Calculated properties

a mean-field microkinetic model on optB88-vdW//rev-vdW-DF2 (worse than guessing on published processes) predicts that thermal ALD of iridium from cyclopentadienylbis(ethylene)iridium(I) and H₂O on Ir(211) (doses: 10 Pa for 2 s then 100 Pa for 10 s, with 5 s purges) (remark: this model missed its lab check; every site acts as a step edge in the model; the precursor already loosens a ligand as it lands; the model has no sink for the precursor's carbon, so any that stays limits growth; self-limited growth, with solid C favoured; not yet steady) has a net Ir growth per cycle at 100 °C of 0.17 atoms/nm².